Task: estimate the CCSD(T)//ωB97X-D3(BJ) result for H⁻ formation from gas-phase PtH by electron attachment with loss of atomic Pt (remark: not checked against measurements; a ground state's spin is unsure).
Answer: thermochemical threshold energy at 0 K 2.76 eV

Q: What does CCSD(T)//ωB97X-D3(BJ) give for the gas-phase ion-pair dissociation e⁻ + TeBr3 → TeBr2⁺ + Br⁻ + e⁻ (remark: not checked against measurements)?
A: The thermochemical threshold energy at 0 K is 6.30 eV.